ordered Ga0.5Al0.5Se0.75S0.25 (P3m1, no. 156), under an applied pressure of 1 GPa | GLLB-SC | theoretical band gap 1.76 eV
Ge1 Se10 W4 (P-3m1, no. 164), keeping the HfW4Se10 lattice | rev-vdW-DF2 | theoretical band gap 0.00 eV
C6H12Te2 (P-1, no. 2) | HSE06+D3 | theoretical band gap 1.78 eV
B2 Co3 Sc1 (P6/mmm, no. 191) | TPSS | theoretical band gap 0.00 eV
ordered Zn0.5Cd0.5TlF3 (P4/mmm, no. 123), under an applied pressure of 3 GPa | LDA | theoretical band gap 3.16 eV
Ag2 Cd1 Ge1 S1 Te3 (P1, no. 1), P1 configuration, 67% heteroatomic pairs | HSE | theoretical band gap 1.08 eV
Cs2K4I5Br (Amm2) | MS2 | theoretical band gap 4.44 eV
trirutile Ta2VO6 | r²SCAN (remark: not the ground state) | theoretical band gap 0.29 eV